Calculations on a surface W atom (bonded to 10 W, and to Cl of the adsorbate; level with the adsorbate-free surface's top heavy atom; one of 2 alike) beside reacted MoO2Cl2 (split into ClMoO2 (on W) and Cl (on W)) on bare W(110) (coverage 0.88 per nm²) with r²SCAN+rVV10 (remark: other products may be lower) yield a length of the shortest tungsten–tungsten bond of 2.67 Å, a longest W–W bond of 3.18 Å and a W(surface)-Cl(adsorbate) bond distance of 2.50 Å.